Calculated properties

Crystal	Space group	System	Method	Remark	Result
hydroxylated β-Ga2O3(010) (5.8 terminal OH/nm², 5.8 bridging OH/nm²)	-	surface O atom (bonded to 2 H and Ga; donating an H bond to Br; 0.2 Å below the adsorbate-free surface's top heavy atom) beside reacted HBr (split into Br (on Ga) and H (on O)), θ = 0.73 nm⁻²	r²SCAN on r²SCAN+rVV10 geometries	other products may be lower	Bader charge of O (ground state) -1.32 e; Bader charge of O (with the core hole, counting its charge) -1.24 e
monoclinic ZrO2	P21/c	Al on Zr's site next to Ca on Zr's site, charge -3	DFT-r2SCAN	-	Bader charge of O (one atom 3.9 Å from the defect's centre) -1.41 e; Bader charge of O (one atom 4.0 Å from the defect's centre) -1.35 e; Bader charge of O (one atom 4.3 Å from the defect's centre) -1.36 e
hydroxyl-terminated α-Al2O3(0001) at a bridging OH coverage of 15.3 nm⁻²	-	O atom (in C6H14O3V; bonded to C and V; accepting an H bond from O; one of 2 alike) of the adsorbed product of the step O-H* + VO(OiPr)3 → O-VO(OiPr)2* + iPrOH, θ = 0.73 nm⁻²	r²SCAN on r²SCAN+rVV10 geometries	the product may have lower forms	Bader charge of O (ground state) -1.09 e; Bader charge of O (with the core hole, counting its charge) -0.68 e; adsorbate's gain of Bader electrons with the core hole (which overstates the charge transfer) 0.22
bare TiN(100)	-	O atom (in C9H21O3Ti; bonded to C and Ti, and to Ti of the surface; one of 3 alike) of the adsorbed product of the step Ti(OiPr)4 → Ti(OiPr)3* + OiPr*, coverage 0.86 per nm²	r²SCAN on r²SCAN+rVV10 geometries	not fully relaxed in its magnetic state; the product may have lower forms	Bader charge of O (ground state) -1.23 e; range of the initial-state O 1s shifts over the like atoms (highest less lowest) 0.06 eV
monoclinic HfO2	-	defect pair of fluorine on the oxygen site and zirconium on the hafnium site, charge state -1, at the O site coordinated by 3 Hf at 2.04–2.14 Å	DFT-r2SCAN	-	Bader charge of O (one atom 2.0 Å from the defect's centre) -1.31 e; Bader charge of O (one atom 2.2 Å from the defect's centre) -1.30 e; Bader charge of O (mean over 2 atoms 2.4 Å from the defect's centre) -1.36 e; Bader charge of Hf (one atom 2.7 Å from the defect's centre) 2.63 e; Bader charge of O (one atom 3.1 Å from the defect's centre, the lower in value of 2 sorts there) -1.36 e; Bader charge of O (one atom 3.1 Å from the defect's centre, the higher in value of 2 sorts there) -1.30 e
cubic In2O3	-	defect pair of titanium on the indium site and an oxygen interstitial, charge +1, on the In site with 6 O at 2.13 to 2.23 Å, atom: O with 1 O at 1.47 Å, 1 Ti at 2.02 Å and 2 In at 2.21 to 2.33 Å, bonded to the defect's own O	DFT-r2SCAN	-	Bader charge of O (ground state) -0.69 e; change in the Bader charge of O (from the perfect crystal) 0.60 e
fluorinated bixbyite Y2O3(111) at a bridging F coverage of 3.1 nm⁻²	-	O atom (in C5HF6O2; bonded to C, and to Y of the surface; one of 2 alike) of reacted hexafluoroacetylacetone (enol) (split into C5HF6O2 (on Y) and H (on O)), θ = 0.52 nm⁻²	r²SCAN on r²SCAN+rVV10 geometries	other products may be lower	Bader charge of O (ground state) -1.23 e; range of the initial-state O 1s shifts over the like atoms (highest less lowest) 0.18 eV
(101) surface of α-cristobalite SiO2 with a single-silanol density of 4.9 nm⁻²	-	surface O atom (bonded to Si, and to Sb of the adsorbate; 0.3 Å below the adsorbate-free surface's top heavy atom) beside the adsorbed product of the step O-Sb(NMe2)2* + H → O-Sb(NMe2)* + HNMe2 (earlier: Sb(NMe2)3 binds at O-H and loses NMe2 as HNMe2), θ = 0.61 nm⁻²	r²SCAN on r²SCAN+rVV10 geometries	the product may have lower forms	Bader charge of O (ground state) -1.48 e
hydroxylated (0001) slab of hexagonal La2O3 (OH coverage: 10.0 nm⁻²)	-	surface O atom (bonded to 2 H and 2 La; donating an H bond to O; 0.2 Å below the adsorbate-free surface's top heavy atom) beside reacted Cl2 (split into 2 × Cl (on La)), θ = 0.83 nm⁻²	r²SCAN on r²SCAN+rVV10 geometries	one of several forms of this termination; the surface is metastable, as it has a lower form; other products may be lower; a little less sure, as it converged slowly	Bader charge of O (with the core hole, counting its charge) -0.86 e
Ir(111) surface with a 1/4 ML (2×2) oxygen overlayer in fcc hollow sites	-	O atom (bonded to C, and to 2 Ir of the surface) of intact adsorbed HCHO, θ = 0.98 nm⁻²	r²SCAN on r²SCAN+rVV10 geometries	at best metastable, as a reacted form is lower	Bader charge of O (ground state) -0.91 e; Bader charge of O (with the core hole, counting its charge) -0.66 e; adsorbate's gain of Bader electrons with the core hole (which overstates the charge transfer) 0.78
rutile TiO2	-	defect pair of aluminum on the titanium site and a vacant oxygen site, charge +1, atom: O with 1 Al at 1.87 Å and 2 Ti at 1.93 to 1.98 Å, 1.9 Å from the defect	DFT-r2SCAN	-	Bader charge of O (ground state) -1.31 e; change in the Bader charge of O (from the perfect crystal) -0.14 e
bare Rh(111)	-	O atom (in CO; bonded to C; O-C 1.18 Å) of reacted Cr(CO)6 (split into C4CrO4 (on Rh) and 2 × CO (on Rh)), coverage 1.01 per nm²	r²SCAN on r²SCAN+rVV10 geometries	other products may be lower	Bader charge of O (ground state) -1.09 e; Bader charge of O (with the core hole, counting its charge) -0.72 e; adsorbate's gain of Bader electrons with the core hole (which overstates the charge transfer) 0.93
clean wurtzite ZnO(10-10)	-	O atom (bonded to Mo) of intact adsorbed MoO2Cl2, θ = 0.75 nm⁻²	r²SCAN on r²SCAN+rVV10 geometries	partly dissociated, with a bond stretched by over 18%; at best metastable, as a reacted form is lower; less sure, as electrons probably drifted into a level that the hole pulls down	Bader charge of O (with the core hole, counting its charge) -0.49 e; adsorbate's gain of Bader electrons with the core hole (which overstates the charge transfer) 0.38
HfZrO4	Pc	defect pair of scandium on the hafnium site and yttrium on the zirconium site, polar orthorhombic phase, Hf and Zr in alternate (001) planes, charge 0, atom: O with 1 O at 1.49 Å, 1 Zr at 2.06 Å and 1 Sc at 2.17 Å, 2.2 Å from the defect	DFT-r2SCAN	-	Bader charge of O (ground state) -0.69 e